DFT results

O6 Pb2 Sn1 Ti1 (1 0 0) surface in I4/m, 11.4 Å thick film by DFT-PBEsol (remark: doubtful: it includes the strain energy of another functional's geometry) -> γ_surf 1.1 J m-2
Mo1 Nb2 W1 (0 1 0) surface in Cmmm, 9.1 Å thick film by DFT-PBE (remark: doubtful: it includes the strain energy of another functional's geometry) -> γ_surf 2.5 J m-2
hcp Ag (0001) surface, 7.1 Å thick film by DFT (LDA) -> γ_surf 1.1 J m-2; vs experiment: Ag (Fm-3m): mean surface energy 1.14 J/m² (crystal-vapor)
O4 Ta1 V1 (0 1 0) surface in Cmmm, 6.7 Å thick film by MACE-MPA-0 (machine-learned potential) -> γ_surf 0.4 J m-2
P1 Sn1 Sr1 (1 0 0) surface in P4/nmm, 6.5 Å thick film by DFT-PBEsol -> γ_surf 0.7 J m-2
MnP-type NiSi (1 0 0) surface in Pnma, 7.6 Å thick film by DFT (LDA) -> γ_surf 2.6 J m-2
As1 B2 N1 (0 1 0) surface in C2/m, 3.9 Å thick film by DFT-PBE -> γ_surf 1.1 J m-2
wurtzite CdTe in P63mc, (11-20) surface, 7.0 Å film by PBEsol+D3(BJ) -> γ_surf 0.5 J m-2